gaseous SnF(hmds), name: (bis(trimethylsilyl)amido)fluorotin | ωB97M-V//ωB97X-D3(BJ) | Sn-centred 5p character of the orbital holding the additional electron in the structurally relaxed anion: 90 % | r.m.s. radius of the attached electron's orbital in the geometry-optimised anion: 2.1 angstrom